First-principles data

1. amorphous InGaZnO₄ (a-InGaZnO₄), Ga atom (neighbours O at 1.78, 1.85 and 1.87 Å; H at 1.63 Å; nearest metal Zn at 2.87 Å; 1.63 Å from the defect) at an O vacancy holding one H (charge +1; as H on metal; the missing O was bonded to 2 In, 1 Ga and 1 Zn; nearest metals Ga at 1.7 Å, In at 2.4 Å, Zn at 2.6 Å, In at 2.8 Å and Zn at 3.2 Å): r2SCAN meta-GGA (remark: not checked against measurements; a learned potential made the glass; without the cell's charged background, about 0.2 eV higher per unit of positive charge; with the core hole its sign may differ) Ga 1s BE shift (initial state only) vs. mean Ga BE of the defect-free film 0.36 eV, initial-state contribution to the Ga 1s binding energy shift, referenced to the same atom with no defect present 0.29 eV
2. Ru(0001) (clean surface), reaction Ru(EtCp)2 → C14H17Ru* + H* (by C-H scission; Ru(EtCp)2 = bis(ethylcyclopentadienyl)ruthenium) at a full inhibitor layer of methanethiol (bound by MeSH → CH3S* + ½ H2; 6.3 per nm²), 1.57 nm² cell, gas at 10 Pa: transition-state theory on rev-vdW-DF2//r²SCAN+rVV10 (remark: not checked against measurements; a spectator ligand has slipped on or left its metal; the inhibitors move aside, over an unknown barrier; with estimated vibrations) Arrhenius activation energy Ea with the adsorbed state as initial state, T = 250 °C 3.23 eV, log10 of the rate constant from the adsorbed state in s⁻¹ at 250 °C -18.3, common logarithm of the rate coefficient for the reverse process (per second) at 250 °C 11.4, log10 γ (γ = reaction probability per collision) at 250 °C -33.1
3. α-cristobalite SiO2(101) with 4.9 single silanols per nm², etch step (*O)2GeF2 + H2O(g) → (*O)GeF2(OH) + *OH (H2O breaking the Ge-O back bond; once the site has reacted with 1 HF; Ge in place of the reacting Si atom), 1.63 nm² cell: HSE06-D3(BJ)//r²SCAN+rVV10 with a CCSD(T) cluster correction (remark: r2SCAN+rVV10 missed its lab check on barriers) Ea (from the adsorbed state) 0.76 eV, TS energy relative to isolated reactants 0.41 eV, backward barrier 0.32 eV, largest energy rise from any state to a later one on the reaction profile (overall barrier) 0.76 eV
4. MgO (Fm-3m), C on Mg's site, charge -2, 2 unpaired electrons, C relaxed off the site, like an interstitial beside a vacancy, no free-carrier scattering, 1e20 defects/cm³: HSE06 (partly with r²SCAN force constants) + T-matrix and Boltzmann transport (remark: the same calculation in r2SCAN missed its lab check on dopants that give free carriers; the defect's scattering is probably a little low; leaves out scattering by the defect's spin or reorientation) reduction in lattice thermal conductivity at room temperature 40 %, excess thermal resistivity at room temperature 12 m K/kW
5. a free-standing (100) film of 6 cation layers cut from polar orthorhombic (Pca21) ZrO2, polar axis c, 1×2 cell, bare, doped with 1 Ti for Zr per 51 Å² cell, dopants in the middle layers: r²SCAN+rVV10 (remark: not checked against measurements; includes the doped film's leaving its phase) E_sol vs. TiO₂ (rutile, consumed) and ZrO₂ (monoclinic, released) -0.154 eV per Ti, size of the change in the vacuum-level discontinuity caused by doping 0.06 eV
6. W(110) (clean surface), reaction MoF6 → MoF5* + F* at a full inhibitor layer of butanethiol (bound by BuSH → C4H9* + S* + ½ H2; 2.7 per nm²), 1.48 nm² cell, gas at 10 Pa: transition-state theory on rev-vdW-DF2//r²SCAN+rVV10 (remark: not checked against measurements; a higher saddle may lie on the way; an unconfirmed saddle; its electronic state is in doubt; the inhibitors move aside, over an unknown barrier; with estimated vibrations) Arrhenius activation energy Ea with the adsorbed state as initial state, T = 400 °C 0.21 eV, log10 of the rate constant from the adsorbed state in s⁻¹ at 400 °C 11.7, common logarithm of the rate coefficient for the reverse process (per second) at 400 °C 9.0, log10 of the site-normalised forward rate (s⁻¹) at 400 °C, reverse step neglected 4.1
7. a-In-Zn-O (cation ratio In:Zn = 1:5), O atom (bonded to 2 In and 2 Zn; 3.26 Å from the defect) at interstitial H (charge -1; as a hydroxyl; nearest metals Zn at 2.3 Å, Zn at 2.4 Å, Zn at 2.4 Å, Zn at 2.5 Å and In at 2.8 Å): HSE06 on r²SCAN geometries (remark: such values missed their lab check; a learned potential made the glass; it may ionize in a larger cell; metals trap two of the electrons, and in HSE06 such forms are almost never as stable as charge +1) ¹⁷O quadrupole coupling constant (C_Q) 3.27 MHz
8. Mo(110) (clean surface), reaction [O]* + MoO2Cl2 → Cl* + [O]MoO2Cl* at a full inhibitor layer of pivalic acid (bound by tBuCOOH → C5H9O* + O* + ½ H2; 2.6 per nm²), 1.54 nm² cell, gas at 10 Pa: transition-state theory on rev-vdW-DF2//r²SCAN+rVV10 (remark: not checked against measurements; from a constrained structure, not a true saddle; the top may be a constrained point on the way into the layer; with estimated vibrations) log10 of the rate constant from the adsorbed state in s⁻¹ at 400 °C 9.9